First-principles data

the product complex of the gas-phase silylation Ru(acac)2(CO)2 + SiH4 → Ru(SiH3)(acac)(CO)2 + Hacac, singlet; Hacac: acetylacetone (enol), acac: acetylacetonate; ωB97M-V//ωB97X-D3(BJ) (remark: not checked against measurements); enthalpy at 298 K relative to the separated reactants -26.0 kJ/mol
the gas-phase reaction AsMe3 + H2O → AsMe2(OH) + CH4; ωB97M-V//PBE0-D3(BJ) (remark: not checked against measurements); reaction enthalpy at 298 K -27.1 kJ/mol; Gibbs energy of reaction at 298 K and 1 bar -28 kJ/mol; Gibbs energy of reaction at 500 K and 1 bar -28 kJ/mol; Gibbs energy of reaction at 700 K and 1 bar -29 kJ/mol
amorphous SiO2 with a surface OH concentration of 4.1 × 10¹⁴ cm⁻², etch step (*O)2SiF2 + HF(g) + H2O(g) → (*O)SiF3 + *OH + H2O(g) (HF breaking the Si-O back bond, with H2O as the proton's relay; once the site has reacted with 1 HF), initial bond lengths at one Si site: Si–F 1.57 and 1.58 Å, Si–O 1.59 and 1.61 Å, cell area 1.45 nm²; HSE06-D3(BJ)//r2SCAN+rVV10 (remark: not checked against measurements; one patch of a glass that a learned potential made; one site of one small amorphous model; the surface is metastable, as it has a lower form); co-adsorption energy of both molecules before reaction (negative if bound) -1.34 eV; reaction energy (from the separated reactants to the separated products) -0.55 eV; reaction energy (from the separated reactants to the adsorbed products, before desorption) -1.04 eV; desorption energy of the gaseous product 0.49 eV
fcc Cu(111) / 7 atomic planes of Ta-terminated rock-salt TaN(111) / 3 atomic planes of bcc Ta(110) / fcc Cu(111) junction, listed from the bottom up, matched at 19:13:14:19 surface cells, strained by up to 3.9%, each crystal's close-packed rows turned from the last one's by 10° then 16° then 7°, the two leads aligned; PBEsol + Landauer transport (remark: the same calculation in r2SCAN missed its lab check on sharp joins of pure metals; an idealized interface); specific resistance 3.19 fΩ m²; mean electron reflection probability 78.0 %; Landauer conductance per area 0.2447 ×10¹⁵ S/m²
surface reaction CCN* → C2* + N* on the Si-terminated IrSi(011) surface (axes b < a < c); RPBE//rev-vdW-DF2 (remark: a much lower path may exist); activation barrier from the adsorbed reactant 2.82 eV
the first intermediate in the aqueous cleavage of the Si-O bond of Si(OH)3-OAl(OH)3⁻ (a cluster model of a silicate of Al) by HF with H3O⁺, 3 further explicit waters, etchant at 1 mol/L, its parts already together, associative path; at this point: adduct; B3LYP-D4/C-PCM; Si-O distance (bond to the leaving group) 1.634 Å; Si-F distance (new bond) 1.819 Å; angle between the new bond and the bond to the leaving group 91 degrees
Al2Sc (space group Fd-3m), ideal stoichiometry; r2SCAN + transition-state theory with r2SCAN vibrations (remark: this method missed its lab check on diffusion in compounds; a lower path may exist); Arrhenius activation energy at 300 °C of the net-transport (not tracer) diffusivity of Sc 2.94 eV; log10 of the net-transport (not tracer) diffusivity of Sc in cm²/s at 100 °C -41.0; log10 of the net-transport (not tracer) diffusivity of Sc in cm²/s at 300 °C -27.2; log10 of the net-transport (not tracer) diffusivity of Sc in cm²/s at 400 °C -23.3; prefactor of the net-transport (not tracer) diffusivity of Sc 0.05 cm²/s; activation volume of the net-transport (not tracer) diffusivity of Sc 1.45 atomic volumes
a-Al2O3 with an OH site density of 7.2 sites/nm², reaction O-H* + AlMe2(OiPr) → O-AlMe2* + iPrOH (AlMe2(OiPr) = isopropoxodimethylaluminium) at a full inhibitor layer of bis(dimethylamino)dimethylsilane (bound by SiMe2(NMe2)2 + H* → SiC4H12N* + C2H7N; 1.8 per nm²), 10 Pa gas pressure, 1.11 nm² cell; transition-state theory on r2SCAN+rVV10 (remark: not checked against measurements; one patch of a glass that a learned potential made; the slab has a lower form; with estimated vibrations); log10 of the prefactor of the reaction from the adsorbed state in s⁻¹ (250 °C) 14.8; log10 of the rate constant of the reaction from the adsorbed state in s⁻¹ (250 °C) 0.2
Ni adatom on a freestanding 2H-MoSe2 monolayer; HSE06 (remark: not checked against measurements); binding energy of the free neutral atom to the sheet (positive if bound) 1.53 eV
V_O at the 180° (010) DW in polar o-phase Hf0.5Zr0.5O2 (Pca2_1), with the tetragonal pattern reversed and the polar layers in register, which is locally Pbca, cations ordered in planes that alternate along c, charge +2, defect at (0.25, 0.75, 0.25) of the non-polar parent's cell, 3-fold O site, one defect per 53 Å² of wall; r2SCAN on r2SCAN+rVV10 geometries (remark: not checked against measurements; uncorrected for its images' field, which can attract the wall); binding energy to the wall (positive if they attract) -0.001 eV; size of its energy difference between the two domains 0.000 eV
AlH(CH3)2Cl* dissociation to AlH(CH3)2* + Cl* on the RhAl(110) surface exposing both Al and Rh; optB88-vdW//rev-vdW-DF2 (remark: the same calculation in rev-vdW-DF2 missed its lab check; a bond is so stretched that an adsorbate may be little more than its pieces; the barrier may be far too high, as the path may not begin at the reactant's lowest pose; only an estimate, as no saddle converged); activation barrier from the adsorbed reactant 0.29 eV
Hf2CuGe4 (space group Cmcm), after r2SCAN structural relaxation, unit cell with c < a < b; r2SCAN + Boltzmann transport with a constant mean free path (remark: this method missed its lab check; a component's sign depends on the scattering that is assumed; so anisotropic that a polycrystal's value can lie far from the mean); ordinary weak-field Hall coefficient at 295 K (negative if electron-like) (field along a) 12.4 ×10⁻¹⁰ m³/C; ordinary weak-field Hall coefficient at 295 K (negative if electron-like) (field along b) 2.34 ×10⁻¹⁰ m³/C; ordinary weak-field Hall coefficient at 295 K (negative if electron-like) (field along c) 11.3 ×10⁻¹⁰ m³/C; ordinary weak-field Hall coefficient at 295 K (negative if electron-like) (averaged over directions) 8.70 ×10⁻¹⁰ m³/C
gaseous As(NMe2)⁺, cation of: (dimethylamido)arsenic; ωB97M-V//ωB97X-D3(BJ); ground-state spin multiplicity 2
reaction Ru(tmm)(CO)3(g) + 11 H2O(g) → Ru(s) + 7 CO2(g) + 14 H2(g), tmm: trimethylenemethane; optB88-vdW//rev-vdW-DF2 (remark: this method missed its lab check, putting depositions too far uphill); electronic reaction energy 3.16 eV; reaction free energy with each gas at 1 bar (200 °C) -3.69 eV; reaction free energy with each gas at 1 bar (300 °C) -4.61 eV; reaction free energy with each gas at 1 bar (400 °C) -5.57 eV
wurtzite ZnO with Sr on 16.7% of the cation sites, stress-free, one quasi-random Zn40Sr8O48 cell, uniform polarization reversal through the layered hexagonal structure; HSE06 on r2SCAN+rVV10 geometries; computed band gap (at the transition state) 2.8 eV
Hf0.5Zr0.5O2:Ga (Pca2₁, 6.25% cation-site substitution, 1.56% of O sites vacant for charge balance), in-plane cell vectors of the polar phase's (111) plane scaled by -1% biaxial strain, own orientation of lowest energy, one special quasi-random Hf15Zr15Ga2O63 cell; r²SCAN (remark: not checked against measurements); energy relative to the polar Pca21 film 0.0 meV per formula unit